DFT results

| Compound | Space group | Case | Theory | Remark | Result |
|---|---|---|---|---|---|
| hexagonal niobium monoselenide | P6_3/mmc | - | HSE06 hybrid DFT | without LO-TO splitting | maximum zone-center phonon frequency (no LO-TO splitting) 244 1/cm |
| rhombohedral Al1 B1 Ga2 P4 | R3m | under biaxial strain of -2.25% in the (11-20) plane | PET-OMat-S (machine-learned potential) | - | E_strain 11.88 meV atom⁻¹; mean biaxial stress (tension positive) -4.609 GPa |